DFT results

[GGA-PBEsol] CdSiN2 (space group Cm): Cd-site bond length averaged over the 4 nearest neighbours = 2.182 angstrom
[r2SCAN+D3(BJ)] Sn5CdO6 (space group Pm): Cd-site bond length averaged over the 4 nearest neighbours = 2.274 angstrom
[GGA-PBE] ordered Mg0.25Cd0.75O (space group Cm): Cd-site bond length averaged over the 4 nearest neighbours = 2.215 angstrom
[GGA-PBEsol] AlCd2GaO8Sc2 (space group Pm): Cd-site bond length averaged over the 4 nearest neighbours = 2.157 angstrom
[GGA-PBEsol] Mg3Cd5O8 (space group Pm): Cd-site bond length averaged over the 4 nearest neighbours = 2.191 angstrom